First-principles data

formula, symmetry, theory, result
Cu2CoI4, I-42m, HISS, cell volume per atom 32.0 Å^3/atom
Cs2Na2SeTe, "P4mm, no. 99", HSE06, length of lattice vector a 5.157 Å; cell length c 8.406 Å; density 3.851 g/cc; mean nearest-neighbour (NN) spacing 3.283 Å